CTe2 [Cmce] (at 3 GPa) was studied in HSE06+D3(BJ), where its N(E) within ~0.2 eV of EF equals 0.174 states/eV per atom. Li4NiN2 [Immm] was studied in r2SCAN meta-GGA (remark: not the ground state; doubtful: two programs disagree under PBEsol), where its highest spin magnetic moment among all atomic sites equals 1.175 μ_B. Within MS0, YLaSbP [R3m] is found to have a V/N of 28.5 Å^3/atom. Within DFT (PBEsol), Ni2SiSe4 [Fd-3m] is found to have a V/N of 18.4 Å^3/atom.